First-principles data

r²SCAN+rVV10 run on orthorhombic ordered CoSeI0.5Cl0.5 (Pmm2, No. 25) finished: calculated E_g = 0.00 eV
Ziman's formula (on r²SCAN's electron-phonon coupling, with PBEsol's spin-orbit correction) run on rhombohedral Hf4C3N (R-3m, No. 166) finished: relative increase in electron-phonon resistivity with temperature at 300 K in r²SCAN (spin-orbit correction included, if any) = 0.488 % per K
HSEsol run on monoclinic ZnSnSbP (Cc, No. 9) finished: magnetic moment per atom = 0.00 μ_B/atom
r²SCAN+U run on monoclinic Na2CuF4 (P21/c, No. 14) finished: calculated min. direct gap = 3.11 eV
r²SCAN run on tetragonal Hf2CN (P4/mmm, No. 123) finished: magnetic moment per atom = 0.00 μ_B/atom
r²SCAN run on tetragonal Ag2AlBS4 (I-4, No. 82) finished: density = 4.26 g/cm3, formation energy with respect to competing phases = 29 meV per atom, atomization energy per atom = 4.02 eV atom⁻¹
Meep, on r²SCAN run on Ta6Co16Si7 (Fm-3m) finished: extinction ratio of the wire grid at 365 nm = 30.6 dB, pass-axis transmittance of the wire grid at 365 nm = 67 %
BSE on r²SCAN run on triclinic potassium dimolybdate (K2Mo2O7) (P-1, No. 2) finished: X-ray linear dichroism (XLD) at the oxygen K edge = 4.26 Mb, BSE depth of the lowest-energy O K-edge XAS peak below the CBM = 2.7 eV
r²SCAN run on cubic KCo4Sb12 (Im-3, No. 204) finished: density = 7.52 g/cm3, formation energy with respect to competing phases = 14 meV per atom, atomization energy per atom = 3.12 eV atom⁻¹, N(E_F) = 0.20 per eV per atom
full matrix elements in PBEsol, on HSE06's bands run on tetragonal MgSnP2 (I-42d, No. 122) finished: mobility of holes computed using the full matrix elements = 130 cm²/Vs
strained cells' stresses (r²SCAN+rVV10) run on chalcopyrite copper gallium telluride (I-42d, No. 122) finished: longitudinal elastic constant c_l (input to AMSET) = 94 GPa
r²SCAN, for the best-conducting or the mean polarisation run on monoclinic La6Ir2O (P21/c, No. 14) (remark: above a zero of ε1 at 2.25 eV that is too damped to count) finished: lowest plasmon energy for the most conductive or the average polarisation = 11.50 eV
Boltzmann equation in r²SCAN+rVV10 run on Ge2TeS2 (Cc) finished: Wigner coherence term as a fraction of the total lattice thermal conductivity at 300 K (r2SCAN, Boltzmann transport) = 13.36 %, lattice thermal conductivity anisotropy ratio κ_max/κ_min at 300 K (BTE, r2SCAN) = 1.33, lowest directional κ_L at 300 K (r2SCAN, phonon BTE) = 0.60 W/(m K), r2SCAN Boltzmann-equation mean phonon linewidth relative to frequency at 300 K = 3.00 %, Tr(κ_L)/3 at 300 K from DFT (r2SCAN) and the Boltzmann transport equation = 0.73 W/(m K)
G0W0 from r²SCAN run on trigonal TiAl4C4 (P-3m1, No. 164) finished: G0W0 electron lifetime at 2 eV = 3.6 fs, electron inelastic mean free path λ at 2 eV in the G0W0 approximation = 0.4 nm, electron inelastic mean free path λ at 5 eV in the G0W0 approximation = 1.5 nm, τ_h at 2 eV (G₀W₀) = 3.7 fs, hole IMFP at 2 eV (G0W0) = 1.6 nm
r²SCAN run on monoclinic Hf3Zr2N4 (C2/m, No. 12) finished: shear modulus μ = 125 GPa, E-modulus = 317 GPa
optB86b-vdW run on monoclinic potassium hydroxide (KOH) (P21/c, No. 14) finished: calculated E_g = 3.95 eV